DFT results

A substitutional tellurium impurity adjacent to a substitutional zinc impurity (Te_Si–Zn_Si) in Si (charge +1, spin 1/2, about Cs symmetry, nucleus: Si with 4 Si at 2.36 to 2.37 Å, 2.36 Å from the atom with the most spin, mean of 2 alike) was studied in r2SCAN on HSE06 geometries (remark: probably depends on the cell's size), where its net spin on the atom (in its Voronoi cell) equals 0.029 electrons.